Formula & Symmetry & Functional & Calculated widest DOS gap near the Fermi level E$_{F}$ [eV] & Calculated energy gap between occupied and unoccupied states [eV] & experiment \\
\hline
stannite CZGeS & I$\bar{4}$2m & HSE & 1.701 & 1.701 & band gap 2.25 eV (stannite, 300 K, direct) \\